Simulation summary

Calculations on the reaction O-[C3H9Si]* + Hf(NEtMe)4 → O-Hf(NEtMe)3* + [C3H9Si]NEtMe (Hf(NEtMe)4 = tetrakis(ethylmethylamido)hafnium) at a full inhibitor layer of (dimethylamino)trimethylsilane (bound by SiMe3(NMe2) + H* → SiC3H9* + C2H7N; 2.8 per nm²) on amorphous SiO2 with 4.1 OH per 100 Å² of surface (surface cell area 1.45 nm²) with optB88-vdW//r2SCAN+rVV10 (remark: not checked against measurements; a higher saddle may lie on the way; from a constrained structure, not a true saddle; one patch of a glass that a learned potential made; the slab has a lower form) yield a transition-state energy relative to the separated reactants of 1.60 eV and an activation barrier from the adsorbed state of 2.67 eV. With optB88-vdW//r2SCAN+rVV10, we obtain for the reaction Ru(EtCp)2 → C14H17Ru* + H* (by C-H scission; Ru(EtCp)2 = bis(ethylcyclopentadienyl)ruthenium) at a full inhibitor layer of CF3COOH (bound by CF3COOH → C2O2F3* + ½ H2; 6.3 per nm²), less one molecule per cell, on pristine Ru(0001) (surface cell area 1.57 nm²) (remark: not checked against measurements; the inhibitors move aside, over an unknown barrier) a transition-state energy relative to the separated reactants of 1.10 eV, an activation barrier from the adsorbed state of 2.29 eV, a transition-state destabilization by the inhibitor (positive if raised), inhibited minus uninhibited surface at their respective best sites of 2.77 eV and an E(adsorbed products) − E(separated reactants) of 0.45 eV.